Simulation summary

* reaction Ru(cod)* + O* → Ru* + cyclo[CH(O)CH2CH2CHCHCH2CH2CH]* on Ru(0001), cod: 1,5-cyclooctadiene: r2SCAN+rVV10//rev-vdW-DF2 (remark: the same calculation in rev-vdW-DF2 missed its lab check; the saddle is only one stage's, and another may be higher; the barrier may be too low, as DFT didn't follow the whole path; DFT didn't follow the whole path) reaction barrier referenced to the separately adsorbed reactants 2.71 eV